{"compound": "trigonal WMoS3Se", "space_group": "P3m1, no. 156", "method": "PBE+D3(BJ)", "calculated E_g [eV]": 0.70}